thermal ALD of ScSi on Sc/Si-terminated ScSi(010) (axes c < a < b) from Sc(MeCp)3, then SiH4, then H2, doses: 10 Pa for 2 s then 100 Pa for 10 s then 100 Pa for 10 s, with 5 s purges by a mean-field microkinetic model on r2SCAN+rVV10//rev-vdW-DF2 (worse than guessing on published processes) (remark: this model missed its lab check; the model has no silicide that is richer in Si; growth from the precursor alone may be false; the precursor already loosens a ligand as it lands; the model has no sink for the precursor's carbon, so any that stays limits growth; no growth of ScSi, with solid SiC favoured; that may be false, as this functional puts deposition too far uphill) → net growth per cycle (GPC) of Sc at 200 °C 0.00 atoms/nm², net growth per cycle (GPC) of Sc at 300 °C 0.013 atoms/nm², net growth per cycle (GPC) of Sc at 400 °C 0.10 atoms/nm²